DFT results

[r²SCAN+U] WMnZnO6 in No. 102, temperature: 300 K: 50% quantile of the κ_L-weighted phonon frequency distribution = 61 cm^-1, 90% quantile of the κ_L-weighted phonon frequency distribution = 167 cm^-1
[r²SCAN+U] V2Co2MgO8 in No. 12: RMS atomic displacement (V, a axis, 298 K) = 0.058 Å, rms vibrational amplitude of V in the b direction at 298 K = 0.066 Å, root-mean-square displacement of vanadium along the c axis at 298 K = 0.061 Å, RMS atomic displacement (O, a axis, 298 K) = 0.079 Å, rms vibrational amplitude of O in the b direction at 298 K = 0.080 Å, root-mean-square displacement of oxygen along the c axis at 298 K = 0.080 Å
[r²SCAN+rVV10] CsSr2Cl5 in Immm, at 300 K: median mean free path of heat carriers = 5.3 nm, κ-weighted median phonon speed = 1.7 km/s, median phonon lifetime (heat-carrying modes) = 3.5 ps
[r²SCAN and r²SCAN+rVV10] Sr3Si2P4 in No. 15: static dielectric constant = 14
[r²SCAN + SOC] Ca2Pd3O8 in R-3m, holes (remark: The undoped crystal's own electrons and holes change the coefficient by 10 μV/K or more up to 10¹⁹ per cm³ at 900 K, and the second set's often at heavier doping and lower temperature too. Those values, of which some even have their sign reversed, hang on the gap, and on giving electrons and holes the same relaxation time. r2SCAN usually makes a gap too narrow. HSE06 gives these bands a gap of 2.78 eV; The holes are so heavy that they may hop rather than move in bands, which the calculation assumes): Seebeck coefficient S at T = 300 K and doping concentration 1e+18 cm⁻³ = 709 μV K⁻¹, Seebeck coefficient S at T = 300 K and doping concentration 1e+19 cm⁻³ = 511 μV K⁻¹, Seebeck coefficient S at T = 300 K and doping concentration 1e+20 cm⁻³ = 316 μV K⁻¹, Seebeck coefficient S at T = 300 K and doping concentration 1e+21 cm⁻³ = 144 μV K⁻¹
[r²SCAN+U and HSE06] AgFeS2O8 in No. 12: maximum polar-mode LO frequency ω_LO = 1277 cm^-1
[r²SCAN] SrZnO2 (strontium zincate) in No. 152 (remark: signs depend on the cell's orientation): piezoelectric modulus d11 = 19.5 pC/N, piezoelectric modulus d14 = 2.6 pC/N
[r²SCAN+U and HSE06] V4MnNiO12 in No. 5: stiffness matrix element C11 = 107 GPa, stiffness matrix element C12 = 47.6 GPa, stiffness matrix element C13 = 43.6 GPa, stiffness matrix element C22 = 87.8 GPa, stiffness matrix element C23 = 37.3 GPa, stiffness matrix element C33 = 114 GPa
[r²SCAN+rVV10] K2NiVS4 in Fddd, at 300 K: phonon frequency below which 50% of the heat is carried for a grain size of 100 nm = 53 cm^-1, phonon frequency below which 90% of the heat is carried for a grain size of 100 nm = 138 cm^-1
[r²SCAN] Al6Cd4O12Te in No. 217, temperature: 600 K: 50% quantile of the κ_L-weighted phonon frequency distribution = 35 cm^-1, 90% quantile of the κ_L-weighted phonon frequency distribution = 245 cm^-1
[r²SCAN] Ca5VN5 in Pbcm: ε_inf = 5.67, ionic contribution to the dielectric constant = 12.0, refractive index (RI) = 2.38, optical birefringence = 0.022, reflectance in the transparent region below the gap = 0.167, electronic polarizability = 24.4 Å³ per formula unit
[r²SCAN + SOC] Cu2Ba2O5 in No. 33, negative charge carriers (e⁻) (remark: The undoped crystal's own electrons and holes change the coefficient by 10 μV/K or more up to 10¹⁸ per cm³ at 900 K, and the second set's often at heavier doping and lower temperature too. Those values hang on the gap, and on giving electrons and holes the same relaxation time. r2SCAN usually makes a gap too narrow. HSE06 gives these bands a gap of 2.54 eV; The electrons are so heavy that they may hop rather than move in bands, which the calculation assumes): Seebeck coefficient S at T = 300 K and doping concentration 1e+18 cm⁻³ = -747 μV K⁻¹, Seebeck coefficient S at T = 300 K and doping concentration 1e+19 cm⁻³ = -548 μV K⁻¹, Seebeck coefficient S at T = 300 K and doping concentration 1e+20 cm⁻³ = -350 μV K⁻¹, Seebeck coefficient S at T = 300 K and doping concentration 1e+21 cm⁻³ = -149 μV K⁻¹
[r²SCAN + SOC] Ba5Sb3F in No. 140, negative charge carriers (e⁻) (remark: The undoped crystal's own electrons and holes change the coefficient by 10 μV/K or more up to 10¹⁸ per cm³ at 900 K, and the second set's often at heavier doping and lower temperature too. Those values hang on the gap, and on giving electrons and holes the same relaxation time. r2SCAN usually makes a gap too narrow. HSE06 gives these bands a gap of 0.95 eV): Seebeck coefficient S at T = 600 K and doping concentration 1e+18 cm⁻³ = -582 μV K⁻¹, Seebeck coefficient S at T = 600 K and doping concentration 1e+19 cm⁻³ = -389 μV K⁻¹, Seebeck coefficient S at T = 600 K and doping concentration 1e+20 cm⁻³ = -217 μV K⁻¹, Seebeck coefficient S at T = 600 K and doping concentration 1e+21 cm⁻³ = -67 μV K⁻¹
[HSE06 + SOC] L12 scandium trialuminide, negative charge carriers (e⁻): Seebeck coefficient S at T = 600 K and doping concentration 1e+18 cm⁻³ = 2 μV K⁻¹, Seebeck coefficient S at T = 600 K and doping concentration 1e+19 cm⁻³ = 2 μV K⁻¹, Seebeck coefficient S at T = 600 K and doping concentration 1e+20 cm⁻³ = 2 μV K⁻¹, Seebeck coefficient S at T = 600 K and doping concentration 1e+21 cm⁻³ = 3 μV K⁻¹
[r²SCAN] TaGaPtO6 in No. 102: Pt-projected mean phonon frequency = 205 cm^-1, Ga-projected mean phonon frequency = 228 cm^-1, Ta-projected mean phonon frequency = 166 cm^-1, O-projected mean phonon frequency = 489 cm^-1
[r²SCAN] SnHg2SiP4 in No. 82: Δa/a (%) per 1% ΔV/V = 0.34, Δc/c (%) per 1% ΔV/V = 0.33